Computed values

Formula & System & Method & Remark & Isotropic part of the ⁷⁵As hyperfine interaction [MHz] & ⁷⁵As anisotropic hyperfine constant b (A∥ = a + 2b) [MHz] \\
\hline
gallium monoarsenide & O-Si pair (O_As–Si_Ga), charge +1, spin 1/2, about C1 symmetry, nucleus: As with 4 Ga at 2.44 to 2.45 Å, 2.45 Å from the atom with the most spin & r2SCAN on HSE06 geometries & this charge is never the stable one; the isotropic part lacks core polarization; in a test radical the isotropic part was over 25% off the all-electron value & 91.1 & 21.1 \\